Simulation summary

Sc$_{3}$LuN$_{4}$ (space group P4/mmm) was studied in LDA, where its density of states within about 0.2 eV of the Fermi level equals 0.044 states/eV per atom.
Within PET-MAD-S 1.6 (machine-learned potential), Ga$_{3}$SrSi (space group I4mm) is found to have a volume of 20.7 Å³ per atom.
Within r2SCAN+D3(BJ), ReMo$_{2}$SSe$_{5}$ (space group Cm) (-0.8% biaxial strain in the (001) plane) is found to have a calculated band gap of 0.00 eV.
Within PBEsol+SOC, GaSmSe$_{2}$ (space group Pm) is found to have a net moment of 1.34 μB per atom.